Relaxed structures from a DFT study of Si2Cl6 adsorbed on Si-terminated IrSi(011) (axes b < a < c) precovered with 2.5 CH2CHCH2 per nm²

They can include metastable forms and reference structures, such as a clean host or a free molecule. Learned potentials proposed many of the starting structures, and made any amorphous part.

A slab (C12Cl6H20Ir48Si50), relaxed in rev-vdW-DF2 with the first 48 atoms held:
136
Lattice="13.176 0 0 -5.5698 11.9409 0 0 0 27.5" pbc="T T F"
Si 6.923 2.416 6
Si -0.296 2.818 6
Si 2.237 5.401 6
Si 8.194 5.803 6
Si -2.449 8.386 6
Si 3.507 8.788 6
Si 6.04 11.371 6
Si -1.179 11.774 6
Ir 0.398 0.6 6.788
Ir 4.62 2.107 6.788
Ir 8.888 3.585 6.788
Ir -0.066 5.092 6.788
Ir 4.201 6.571 6.788
Ir 8.423 8.078 6.788
Ir -0.485 9.556 6.788
Ir 3.737 11.063 6.788
Ir 6.696 0.194 7.05
Ir 10.963 1.672 7.05
Ir 2.009 3.179 7.05
Ir 6.277 4.657 7.05
Ir -2.677 6.164 7.05
Ir 1.59 7.643 7.05
Ir 5.812 9.15 7.05
Ir -3.096 10.628 7.05
Si 2.703 0.961 7.837
Si 8.66 1.364 7.837
Si 11.193 3.947 7.837
Si 3.973 4.349 7.837
Si 6.506 6.932 7.837
Si -0.713 7.334 7.837
Si 1.82 9.917 7.837
Si 7.777 10.319 7.837
Si 12.434 0.724 8.916
Si 5.215 1.126 8.916
Si 7.747 3.709 8.916
Si 0.528 4.111 8.916
Si 3.061 6.694 8.916
Si 9.018 7.096 8.916
Si -1.625 9.68 8.916
Si 4.331 10.082 8.916
Ir 10.131 0.415 9.704
Ir 1.222 1.894 9.704
Ir 5.444 3.401 9.704
Ir 9.712 4.879 9.704
Ir 0.758 6.386 9.704
Ir 5.025 7.864 9.704
Ir -3.929 9.371 9.704
Ir 0.339 10.849 9.704
Ir 7.514 1.495 9.925
Ir -1.372 2.955 9.886
Ir 2.827 4.478 9.92
Ir 7.119 5.941 9.885
Ir -1.86 7.465 9.922
Ir 2.433 8.926 9.883
Ir 6.629 10.449 9.922
Ir -2.254 11.911 9.884
Si 3.497 2.263 10.698
Si 9.532 2.631 10.685
Si -1.196 5.252 10.698
Si 4.847 5.616 10.677
Si 7.297 8.235 10.702
Si 0.161 8.602 10.677
Si 2.609 11.222 10.701
Si -4.524 11.585 10.678
Si 0.095 2.006 11.9
Si 6.044 2.415 11.889
Si 8.593 4.997 11.911
Si 1.358 5.402 11.88
Si 3.906 7.981 11.904
Si -3.33 8.384 11.887
Si -0.78 10.968 11.906
Si 5.157 11.369 11.884
Ir 10.935 1.743 12.502
Ir 6.245 4.729 12.5
Ir 1.563 7.716 12.496
Ir -3.125 10.699 12.5
Ir 6.773 0.209 12.576
Ir 2.073 3.189 12.553
Ir 3.631 5.73 12.642
Ir -2.599 6.178 12.576
Ir -1.054 8.716 12.64
Ir 5.887 9.161 12.57
Ir 7.432 11.696 12.641
Ir 4.11 1.228 12.674
Ir 8.322 2.747 12.655
Ir -0.572 4.216 12.664
Ir 7.917 7.198 12.674
Ir 3.228 10.181 12.668
Si 9.069 0.526 13.549
Si 4.358 3.513 13.545
Si -0.298 6.502 13.544
Si 1.817 0.888 13.553
Si 10.318 3.876 13.56
Si 5.622 6.862 13.556
Si 8.182 9.486 13.552
Si 0.937 9.845 13.558
C 6.836 0.157 14.823
C 2.093 3.159 14.793
C -2.522 6.134 14.823
C 5.936 9.119 14.815
H 1.375 3.95 15.047
H 6.151 0.972 15.091
H 9.911 6.898 15.092
H 5.226 9.914 15.077
C 1.608 1.771 15.223
C 5.442 7.732 15.237
C 0.736 10.723 15.235
C 8.276 0.46 15.276
C 3.513 3.517 15.255
C 10.223 4.73 15.254
C -1.107 6.537 15.264
C 7.364 9.468 15.271
H 0.534 1.777 15.47
H 4.371 7.747 15.501
H -0.343 10.761 15.461
H 9.183 4.723 15.608
H 3.559 4.523 15.703
H -1.078 7.562 15.667
H 7.413 10.466 15.736
H 8.356 1.434 15.782
H 3.12 11.622 15.936
H 3.923 2.789 15.973
Cl 6.771 3.863 16.031
H 10.864 4.288 16.033
H -0.675 5.849 16.009
H 7.783 8.728 15.972
H 2.168 1.347 16.073
H 6.008 7.293 16.074
H 1.266 10.277 16.093
Si 6.82 3.366 18.021
Cl 5.613 1.742 18.351
Cl 8.74 2.915 18.584
Cl 4.185 5.722 18.558
Cl 7.345 6.789 18.814
Si 6.066 5.233 19.207
Cl 6.024 4.866 21.22

A slab (C12Cl6H20Ir48Si50), relaxed in rev-vdW-DF2 with the first 48 atoms held:
136
Lattice="13.176 0 0 -5.5698 11.9409 0 0 0 27.5" pbc="T T F"
Si 6.923 2.416 6
Si -0.296 2.818 6
Si 2.237 5.401 6
Si 8.194 5.803 6
Si -2.449 8.386 6
Si 3.507 8.788 6
Si 6.04 11.371 6
Si -1.179 11.774 6
Ir 0.398 0.6 6.788
Ir 4.62 2.107 6.788
Ir 8.888 3.585 6.788
Ir -0.066 5.092 6.788
Ir 4.201 6.571 6.788
Ir 8.423 8.078 6.788
Ir -0.485 9.556 6.788
Ir 3.737 11.063 6.788
Ir 6.696 0.194 7.05
Ir 10.963 1.672 7.05
Ir 2.009 3.179 7.05
Ir 6.277 4.657 7.05
Ir -2.677 6.164 7.05
Ir 1.59 7.643 7.05
Ir 5.812 9.15 7.05
Ir -3.096 10.628 7.05
Si 2.703 0.961 7.837
Si 8.66 1.364 7.837
Si 11.193 3.947 7.837
Si 3.973 4.349 7.837
Si 6.506 6.932 7.837
Si -0.713 7.334 7.837
Si 1.82 9.917 7.837
Si 7.777 10.319 7.837
Si 12.434 0.724 8.916
Si 5.215 1.126 8.916
Si 7.747 3.709 8.916
Si 0.528 4.111 8.916
Si 3.061 6.694 8.916
Si 9.018 7.096 8.916
Si -1.625 9.68 8.916
Si 4.331 10.082 8.916
Ir 10.131 0.415 9.704
Ir 1.222 1.894 9.704
Ir 5.444 3.401 9.704
Ir 9.712 4.879 9.704
Ir 0.758 6.386 9.704
Ir 5.025 7.864 9.704
Ir -3.929 9.371 9.704
Ir 0.339 10.849 9.704
Ir 7.514 1.493 9.921
Ir -1.371 2.956 9.886
Ir 2.826 4.48 9.922
Ir 7.119 5.941 9.884
Ir -1.86 7.463 9.923
Ir 2.432 8.926 9.884
Ir 6.63 10.45 9.923
Ir -2.255 11.911 9.886
Si 3.492 2.267 10.697
Si 9.534 2.63 10.68
Si -1.193 5.25 10.702
Si 4.848 5.617 10.678
Si 7.296 8.236 10.7
Si 0.162 8.6 10.678
Si 2.613 11.219 10.699
Si -4.528 11.587 10.682
Si 0.102 2.012 11.91
Si 6.046 2.417 11.881
Si 8.592 4.997 11.905
Si 1.357 5.399 11.887
Si 3.904 7.983 11.905
Si -3.333 8.382 11.884
Si -0.787 10.962 11.901
Si 5.159 11.372 11.889
Ir 10.932 1.744 12.504
Ir 6.249 4.731 12.498
Ir 1.561 7.714 12.5
Ir -3.125 10.698 12.498
Ir 6.761 0.204 12.556
Ir 8.318 2.745 12.645
Ir 2.087 3.192 12.573
Ir 3.633 5.732 12.641
Ir -2.603 6.176 12.573
Ir -1.058 8.711 12.64
Ir 5.886 9.165 12.569
Ir 4.116 1.231 12.663
Ir -0.573 4.214 12.674
Ir 7.914 7.198 12.671
Ir 3.226 10.184 12.674
Ir 7.436 11.703 12.65
Si 9.046 0.529 13.549
Si 4.387 3.517 13.546
Si 1.829 0.887 13.553
Si 10.309 3.878 13.559
Si -0.307 6.501 13.553
Si 5.623 6.862 13.558
Si 8.183 9.483 13.55
Si 0.933 9.844 13.554
C 6.782 0.171 14.797
C 2.158 3.144 14.82
C -2.553 6.134 14.818
C 5.939 9.123 14.813
H 6.068 0.967 15.052
H 1.408 3.9 15.091
H 9.912 6.929 15.079
H 5.239 9.928 15.076
C 1.74 1.735 15.247
C 10.13 4.746 15.241
C 5.428 7.743 15.234
C 0.719 10.726 15.224
C 8.203 0.519 15.261
C 3.57 3.556 15.264
C -1.125 6.485 15.272
C 7.37 9.455 15.269
H 9.059 4.762 15.503
H 4.352 7.769 15.475
H -0.358 10.738 15.462
H 0.705 1.718 15.614
H 8.254 1.519 15.725
H 3.592 4.585 15.659
H -1.077 7.485 15.734
H 7.43 10.45 15.739
H 2.394 1.294 16.015
H 4.002 2.876 16.017
H -0.705 5.748 15.976
H 7.784 8.709 15.967
H 3.043 11.719 15.966
Cl 11.415 1.022 16.123
H 10.696 4.306 16.078
H 5.975 7.304 16.085
H 1.27 10.3 16.078
Si 11.249 0.504 18.101
Cl 5.002 10.514 18.242
Cl -4.107 11.277 18.249
Cl 0.886 2.585 18.828
Cl 9.929 1.769 19.028
Si 0.178 0.682 19.111
Cl 0.034 0.293 21.117

A slab (C12Cl6H20Ir48Si50), relaxed in rev-vdW-DF2 with the first 48 atoms held:
136
Lattice="13.176 0 0 -5.5698 11.9409 0 0 0 27.5" pbc="T T F"
Si 6.923 2.416 6
Si -0.296 2.818 6
Si 2.237 5.401 6
Si 8.194 5.803 6
Si -2.449 8.386 6
Si 3.507 8.788 6
Si 6.04 11.371 6
Si -1.179 11.774 6
Ir 0.398 0.6 6.788
Ir 4.62 2.107 6.788
Ir 8.888 3.585 6.788
Ir -0.066 5.092 6.788
Ir 4.201 6.571 6.788
Ir 8.423 8.078 6.788
Ir -0.485 9.556 6.788
Ir 3.737 11.063 6.788
Ir 6.696 0.194 7.05
Ir 10.963 1.672 7.05
Ir 2.009 3.179 7.05
Ir 6.277 4.657 7.05
Ir -2.677 6.164 7.05
Ir 1.59 7.643 7.05
Ir 5.812 9.15 7.05
Ir -3.096 10.628 7.05
Si 2.703 0.961 7.837
Si 8.66 1.364 7.837
Si 11.193 3.947 7.837
Si 3.973 4.349 7.837
Si 6.506 6.932 7.837
Si -0.713 7.334 7.837
Si 1.82 9.917 7.837
Si 7.777 10.319 7.837
Si 12.434 0.724 8.916
Si 5.215 1.126 8.916
Si 7.747 3.709 8.916
Si 0.528 4.111 8.916
Si 3.061 6.694 8.916
Si 9.018 7.096 8.916
Si -1.625 9.68 8.916
Si 4.331 10.082 8.916
Ir 10.131 0.415 9.704
Ir 1.222 1.894 9.704
Ir 5.444 3.401 9.704
Ir 9.712 4.879 9.704
Ir 0.758 6.386 9.704
Ir 5.025 7.864 9.704
Ir -3.929 9.371 9.704
Ir 0.339 10.849 9.704
Ir 7.513 1.493 9.922
Ir -1.371 2.955 9.884
Ir 2.827 4.48 9.923
Ir 7.119 5.941 9.886
Ir -1.859 7.464 9.921
Ir 2.433 8.926 9.886
Ir 6.629 10.45 9.924
Ir -2.254 11.912 9.884
Si 3.493 2.266 10.701
Si 9.534 2.63 10.678
Si -1.191 5.25 10.698
Si 4.846 5.617 10.681
Si 7.294 8.238 10.699
Si 0.161 8.601 10.681
Si 2.611 11.22 10.702
Si -4.525 11.587 10.679
Si 0.101 2.013 11.905
Si 6.04 2.414 11.883
Si 8.587 4.994 11.901
Si 1.356 5.404 11.888
Si 3.906 7.984 11.911
Si -3.325 8.389 11.881
Si -0.781 10.969 11.903
Si 5.161 11.369 11.888
Ir 10.934 1.744 12.499
Ir 6.248 4.728 12.497
Ir 1.56 7.717 12.505
Ir -3.123 10.704 12.5
Ir 6.769 0.209 12.569
Ir 8.315 2.743 12.64
Ir 2.081 3.196 12.569
Ir 3.634 5.734 12.649
Ir -2.611 6.176 12.558
Ir -1.054 8.718 12.646
Ir 5.89 9.162 12.579
Ir 7.437 11.703 12.643
Ir 4.111 1.231 12.672
Ir -0.577 4.215 12.672
Ir 7.921 7.203 12.664
Ir 3.23 10.186 12.676
Si -0.327 6.5 13.548
Si 8.191 9.488 13.548
Si 9.066 0.532 13.552
Si 1.821 0.895 13.559
Si 4.38 3.515 13.55
Si 10.307 3.874 13.553
Si 5.634 6.856 13.555
Si 0.935 9.855 13.559
C 6.816 0.178 14.811
C 2.13 3.16 14.813
C -2.584 6.14 14.8
C 5.963 9.106 14.827
H 6.111 0.98 15.07
H 1.418 3.955 15.077
H 9.876 6.933 15.057
H 5.205 9.853 15.101
C 1.637 1.773 15.237
C 10.102 4.753 15.226
C 0.743 10.737 15.235
C 8.245 0.518 15.27
C 3.556 3.514 15.266
C -1.163 6.495 15.262
C 5.561 7.692 15.254
C 7.372 9.532 15.266
H 0.565 1.789 15.496
H 9.027 4.763 15.472
H -0.332 10.758 15.482
H 4.532 7.664 15.637
H 8.299 1.516 15.736
H 3.604 4.522 15.707
H -1.117 7.498 15.716
H 7.387 10.566 15.65
H 3.973 2.792 15.988
H -0.747 5.765 15.976
H 6.231 7.252 16.011
H 7.81 8.864 16.025
H 3.089 11.716 15.972
H 2.201 1.337 16.078
H 10.659 4.324 16.075
Cl 2.015 7.224 16.089
H 1.296 10.305 16.084
Si 2.215 7.598 18.096
Cl 4.939 5.304 18.406
Cl 3.523 9.157 18.361
Cl 1.823 4.095 18.6
Cl 0.391 8.092 18.889
Si 3.046 5.66 19.108
Cl 3.1 5.865 21.145

A slab (C12Cl6H20Ir48Si50), relaxed in rev-vdW-DF2 with the first 48 atoms held:
136
Lattice="13.176 0 0 -5.5698 11.9409 0 0 0 27.5" pbc="T T F"
Si 6.923 2.416 6
Si -0.296 2.818 6
Si 2.237 5.401 6
Si 8.194 5.803 6
Si -2.449 8.386 6
Si 3.507 8.788 6
Si 6.04 11.371 6
Si -1.179 11.774 6
Ir 0.398 0.6 6.788
Ir 4.62 2.107 6.788
Ir 8.888 3.585 6.788
Ir -0.066 5.092 6.788
Ir 4.201 6.571 6.788
Ir 8.423 8.078 6.788
Ir -0.485 9.556 6.788
Ir 3.737 11.063 6.788
Ir 6.696 0.194 7.05
Ir 10.963 1.672 7.05
Ir 2.009 3.179 7.05
Ir 6.277 4.657 7.05
Ir -2.677 6.164 7.05
Ir 1.59 7.643 7.05
Ir 5.812 9.15 7.05
Ir -3.096 10.628 7.05
Si 2.703 0.961 7.837
Si 8.66 1.364 7.837
Si 11.193 3.947 7.837
Si 3.973 4.349 7.837
Si 6.506 6.932 7.837
Si -0.713 7.334 7.837
Si 1.82 9.917 7.837
Si 7.777 10.319 7.837
Si 12.434 0.724 8.916
Si 5.215 1.126 8.916
Si 7.747 3.709 8.916
Si 0.528 4.111 8.916
Si 3.061 6.694 8.916
Si 9.018 7.096 8.916
Si -1.625 9.68 8.916
Si 4.331 10.082 8.916
Ir 10.131 0.415 9.704
Ir 1.222 1.894 9.704
Ir 5.444 3.401 9.704
Ir 9.712 4.879 9.704
Ir 0.758 6.386 9.704
Ir 5.025 7.864 9.704
Ir -3.929 9.371 9.704
Ir 0.339 10.849 9.704
Ir 7.513 1.494 9.923
Ir -1.371 2.956 9.884
Ir 2.826 4.478 9.922
Ir 7.119 5.941 9.884
Ir -1.86 7.465 9.923
Ir 2.432 8.926 9.886
Ir 6.631 10.45 9.921
Ir -2.254 11.912 9.886
Si 3.495 2.264 10.702
Si 9.534 2.631 10.678
Si -1.194 5.251 10.7
Si 4.848 5.615 10.678
Si 7.299 8.234 10.698
Si 0.159 8.602 10.681
Si 2.608 11.223 10.699
Si -4.525 11.586 10.681
Si 0.102 2.012 11.904
Si 6.044 2.413 11.888
Si 8.59 4.997 11.905
Si 1.354 5.398 11.883
Si 3.9 7.978 11.901
Si -3.331 8.387 11.888
Si -0.781 10.969 11.911
Si 5.164 11.373 11.881
Ir 10.936 1.747 12.498
Ir 6.247 4.728 12.499
Ir 1.561 7.713 12.497
Ir -3.127 10.7 12.505
Ir 6.773 0.206 12.578
Ir 8.32 2.746 12.643
Ir 2.083 3.193 12.57
Ir 3.629 5.727 12.64
Ir -2.605 6.18 12.569
Ir -1.053 8.719 12.649
Ir 5.878 9.16 12.557
Ir 7.435 11.702 12.646
Ir 4.114 1.229 12.675
Ir -0.575 4.214 12.671
Ir 7.912 7.199 12.672
Ir 3.233 10.187 12.664
Si 9.074 0.531 13.547
Si -0.306 6.499 13.548
Si 8.162 9.484 13.548
Si 1.819 0.896 13.559
Si 4.38 3.516 13.553
Si 10.311 3.878 13.558
Si 5.62 6.858 13.553
Si 0.947 9.841 13.556
C 6.847 0.152 14.826
C 2.131 3.157 14.814
C -2.555 6.142 14.812
C 5.903 9.124 14.799
H 6.095 0.906 15.099
H 1.423 3.956 15.074
H 9.911 6.937 15.078
H 5.187 9.916 15.056
C 1.632 1.773 15.237
C 10.128 4.755 15.236
C 5.414 7.737 15.226
C 8.259 0.568 15.266
C 3.56 3.502 15.271
C -1.127 6.493 15.264
C 7.324 9.479 15.261
C 0.863 10.683 15.254
H 0.559 1.791 15.492
H 9.056 4.772 15.495
H 4.34 7.746 15.472
H -0.172 10.663 15.622
H 8.278 1.598 15.661
H 3.611 4.501 15.735
H -1.077 7.5 15.708
H 7.37 10.483 15.716
H 3.976 2.761 15.974
H -0.71 5.769 15.983
H 7.739 8.75 15.976
H 1.519 10.241 16.021
H 3.124 11.831 16.018
H 2.192 1.339 16.081
H 10.692 4.318 16.077
H 5.972 7.309 16.075
Cl -2.672 10.149 16.106
Si -2.521 10.454 18.128
Cl 0.233 8.19 18.421
Cl 4.317 0.089 18.475
Cl -2.873 6.934 18.538
Cl -4.372 10.877 18.898
Si -1.676 8.502 19.101
Cl -1.657 8.655 21.143

A slab (C12Cl6H20Ir48Si50), relaxed in rev-vdW-DF2 with the first 48 atoms held:
136
Lattice="13.176 0 0 -5.5698 11.9409 0 0 0 27.5" pbc="T T F"
Si 6.923 2.416 6
Si -0.296 2.818 6
Si 2.237 5.401 6
Si 8.194 5.803 6
Si -2.449 8.386 6
Si 3.507 8.788 6
Si 6.04 11.371 6
Si -1.179 11.774 6
Ir 0.398 0.6 6.788
Ir 4.62 2.107 6.788
Ir 8.888 3.585 6.788
Ir -0.066 5.092 6.788
Ir 4.201 6.571 6.788
Ir 8.423 8.078 6.788
Ir -0.485 9.556 6.788
Ir 3.737 11.063 6.788
Ir 6.696 0.194 7.05
Ir 10.963 1.672 7.05
Ir 2.009 3.179 7.05
Ir 6.277 4.657 7.05
Ir -2.677 6.164 7.05
Ir 1.59 7.643 7.05
Ir 5.812 9.15 7.05
Ir -3.096 10.628 7.05
Si 2.703 0.961 7.837
Si 8.66 1.364 7.837
Si 11.193 3.947 7.837
Si 3.973 4.349 7.837
Si 6.506 6.932 7.837
Si -0.713 7.334 7.837
Si 1.82 9.917 7.837
Si 7.777 10.319 7.837
Si 12.434 0.724 8.916
Si 5.215 1.126 8.916
Si 7.747 3.709 8.916
Si 0.528 4.111 8.916
Si 3.061 6.694 8.916
Si 9.018 7.096 8.916
Si -1.625 9.68 8.916
Si 4.331 10.082 8.916
Ir 10.131 0.415 9.704
Ir 1.222 1.894 9.704
Ir 5.444 3.401 9.704
Ir 9.712 4.879 9.704
Ir 0.758 6.386 9.704
Ir 5.025 7.864 9.704
Ir -3.929 9.371 9.704
Ir 0.339 10.849 9.704
Ir 7.514 1.494 9.922
Ir -1.371 2.955 9.886
Ir 2.827 4.479 9.922
Ir 7.119 5.941 9.884
Ir -1.86 7.464 9.922
Ir 2.432 8.925 9.884
Ir 6.63 10.45 9.922
Ir -2.255 11.911 9.885
Si 3.492 2.266 10.699
Si 9.535 2.63 10.681
Si -1.193 5.25 10.701
Si 4.848 5.616 10.68
Si 7.296 8.236 10.7
Si 0.162 8.6 10.677
Si 2.612 11.22 10.698
Si -4.527 11.587 10.682
Si 0.102 2.011 11.909
Si 6.043 2.416 11.883
Si 8.591 4.995 11.905
Si 1.356 5.398 11.886
Si 3.904 7.981 11.905
Si -3.334 8.384 11.884
Si -0.788 10.963 11.901
Si 5.158 11.371 11.887
Ir 10.933 1.744 12.507
Ir 6.248 4.73 12.501
Ir 1.56 7.713 12.498
Ir -3.127 10.699 12.501
Ir 6.76 0.204 12.557
Ir 8.316 2.744 12.645
Ir 2.085 3.192 12.572
Ir 3.632 5.73 12.643
Ir -2.605 6.176 12.568
Ir -1.059 8.711 12.639
Ir 5.886 9.164 12.568
Ir 7.434 11.702 12.649
Ir 4.112 1.229 12.666
Ir -0.575 4.213 12.672
Ir 7.913 7.197 12.669
Ir 3.225 10.182 12.67
Si 9.053 0.529 13.542
Si 4.383 3.515 13.548
Si -0.308 6.5 13.55
Si 8.182 9.484 13.549
Si 1.823 0.89 13.559
Si 10.308 3.877 13.558
Si 5.622 6.863 13.558
Si 0.932 9.842 13.551
C 6.788 0.165 14.798
C 2.148 3.15 14.819
C -2.555 6.139 14.812
C 5.941 9.125 14.811
H 6.084 0.965 15.062
H 1.427 3.934 15.083
H 9.91 6.935 15.072
H 5.242 9.931 15.072
C 1.674 1.757 15.243
C 10.127 4.754 15.236
C 5.427 7.745 15.233
C 0.719 10.721 15.223
C 8.216 0.499 15.252
C 3.573 3.516 15.268
C -1.128 6.49 15.268
C 7.372 9.454 15.269
H 0.614 1.769 15.536
H 9.055 4.769 15.495
H 4.35 7.774 15.471
H -0.357 10.735 15.461
H 8.276 1.488 15.736
H 3.616 4.525 15.71
H -1.079 7.492 15.727
H 7.433 10.445 15.747
H 3.058 11.678 15.934
H 3.997 2.795 15.986
H -0.71 5.755 15.975
H 7.786 8.701 15.96
H 2.263 1.316 16.064
H 10.691 4.315 16.075
H 5.97 7.306 16.085
H 1.269 10.29 16.076
Cl 11.323 0.928 16.418
Cl 4.942 10.125 18.16
Si 10.872 0.2 18.282
Cl 8.831 3.162 18.414
Cl 7.255 0.229 18.72
Si 8.965 1.262 19.174
Cl 12.472 0.532 19.519
Cl 9.153 1.353 21.212
